The band of the antisymmetric Hf-N stretch of N bonded to two C and Hf (mixed with the rock of CH3 bonded to C; one mode per cell) at the reacting site after the step Si-H* + Hf(NEtMe)4 → Si-Hf(NEtMe)3* + HNEtMe on Si(111):H with one H on every atop site (lateral cell size 1.2 nm²) was studied in r2SCAN+rVV10 (remark: the product may have lower forms), where its harmonic wavenumber equals 582 1/cm and its vibrational wavenumber in the harmonic approximation with hydrogen exchanged for deuterium equals 507 1/cm. the reaction AlH(CH3)2* → AlH(CH3)* + CH3* on Al/Ni-terminated NiAl(110) precovered with 2.4 dmap per nm² (1.64 nm² cell, dmap: 1-dimethylamino-2-propoxide) was studied in harmonic transition-state theory on RPBE//rev-vdW-DF2 (remark: the layer has a lower arrangement that the search missed; any barrier to entering the layer is left out), where its common logarithm of the reaction probability per surface collision from the gas phase at 300 °C, layer blocking not included equals -4.3. Zn2SnO4 (P4122):Si_Zn 6.25%, 1.5×10²¹ cm⁻³ (neutral dopant in a periodic supercell, site coordinated by 4 O, undoped r2SCAN lattice parameters, site symmetry 2, without SOC) was studied in HSE06 on r2SCAN geometries (remark: not checked against measurements; another form is close in energy, and other methods may prefer it), where its E_v(doped) − E_v(undoped) for the lowest sublevel of the split edge equals -0.498 eV, its weight of the lowest split VBM level in the spectral function equals 9 %, its energy shift upon doping of the second-lowest component of the split valence band maximum equals 0.028 eV and its share of the valence-band-edge spectral weight in the second-lowest split level equals 66 %. C_O near the a-SiO2/a-InGaZnO4 interface (within non-crystalline SiO2, 1.2 Å from interface no. 1) was studied in HSE06 (remark: one site in one model; shallow levels aren't counted; includes a wider rearrangement of the stack; its depth differs with its charge), where its stable charge state at the a-InGaZnO4 VBM equals 6 e and its thermodynamically stable charge state for E_F at the a-InGaZnO4 CBM equals 2 e. Within r2SCAN+rVV10, an O atom (in C5O5W; bonded to C; one of 5 alike) of the adsorbed product of the step W(CO)6 → W(CO)5* + CO* on clean Cu(111) (adsorbate coverage of 1.14 per nm²) (remark: the product may have lower forms) is found to have an O–C bond length of 1.15 Å and a perpendicular height above the outermost heavy atom of the adsorbate-free substrate of 2.8 Å. Within rev-vdW-DF2, the band of the symmetric Rh-F stretch of F bonded to three Rh (one mode per cell) at the reacting site before the step F* + BF2* → BF3 (earlier: BF3 dissociates at its bond to F) on clean Rh(111) (lateral cell size 1.0 nm²) (remark: such values missed their lab check in r2SCAN+rVV10) is found to have a harmonic wavenumber of 352 1/cm. Within HSE06-D3(BJ) on r2SCAN+rVV10 geometries, a parallel bilayer of MoGe2N4 in AbBcBbA AbBcBbA stacking (sites lettered from the bottom, anions in capitals) (remark: not checked against measurements; sensitive to the layer spacing, which this method didn't relax) is found to have a relative energy with respect to AbBcBbA BcCaCcB stacking of 102.55 meV per unit cell. Within rev-vdW-DF2, the band of the symmetric stretch of H bonded to Hf and Si (mixed with the antisymmetric stretch of H bonded to Hf and Si; 2 modes per cell) at the reacting site after the step O-H* + SiH3(NSi2H6) → O-SiH3* + disilazane on hydroxylated m-HfO2(-111) surface (OH coverage: 2.3 nm⁻² terminal, 2.3 nm⁻² bridging) (lateral cell size 1.3 nm²) (remark: such values missed their lab check in r2SCAN+rVV10; the product may have lower forms) is found to have an intensity-weighted mean harmonic frequency of 1284 1/cm. Within PBE0-D3(BJ)//ωB97X-D3(BJ), the gas-phase dissociative electron attachment e⁻ + NiH(iPr-amd) → NiH⁻ + iPr-amd (iPr-amd: N,N'-diisopropylacetamidinato) (remark: not checked against measurements; a ground state's spin is unsure) is found to have a thermodynamic energy threshold E_thr at 0 K of 2.55 eV. Within PBEsol ΔSCF on r2SCAN geometries, an O atom (bonded to 3 Hf at 2.01 to 2.20 Å; 3.1 Å from the defect's centre; 4.3 Å into the amorphous HfO2 from the electrode's outer plane) at interstitial N (2.2 Å into the amorphous HfO2 from the electrode's outer plane) in a stack of amorphous HfO2 film with TiN(001) top and bottom electrodes (remark: atoms' shifts narrowly missed their lab check; one small model of the interface; the stack has a lower, rebuilt form; includes a wider rearrangement of the stack) is found to have a defect-induced shift in the O 1s binding energy of the same atom of -1.08 eV, an initial-state O 1s binding energy shift relative to the same atom in the defect-free structure of -1.14 eV and a final-state contribution to the O 1s core-level shift relative to the same atom without the defect of 0.06 eV. Within HSE06, interstitial nitrogen in zinc-blende indium phosphide in F-43m (at the global minimum of its migration energy profile) (remark: a rival form or path lies close; the same calculation in r2SCAN missed its lab check) is found to have a lowest principal value of the defect elastic dipole, q = +1, Fermi energy at the valence-band maximum (expansion positive) of 1.9 eV, a median eigenvalue of P_ij for q = +1 and E_F = E_v (positive = lattice expansion) of 8.3 eV and a largest principal value of the elastic dipole tensor in charge state +1 with the Fermi level at the VBM (positive for lattice expansion) of 10.1 eV. Within PBEsol, Si randomly substituted for La in lanthanum disilicide (LaSi2) in I4_1/amd (6.2 defects per 100 lattice sites, i.e. 19% of the La sublattice) (remark: many defects may have changed form on relaxing; not fully relaxed) is found to have an RMS atomic displacement from lattice sites of 0.36 Å and a largest eigenvalue of the strain tensor relative to the volume-matched perfect crystal, in any cell, accurate to within 2 points of 1.2 %.